r2SCAN meta-GGA predicts that BaCrRuH6 (I41md) has a volume of 12.1 Å³/atom.